Computed values

product complex for the gas-phase ligand-exchange reaction MoCl₅ + BH₃ → MoHCl₄ + BH₂Cl, doublet by ωB97X-V -> Mo-B distance (additional bond between the two reactants) 2.61 Å, Mo-B Mayer bond order (additional bond between the two reactants) 0.21, Mo-H distance (additional bond between the two reactants) 1.85 Å, Mo-H Mayer bond order (additional bond between the two reactants) 0.39, Cl-B distance (additional bond between the two reactants) 1.95 Å, Cl-B Mayer bond order (additional bond between the two reactants) 0.72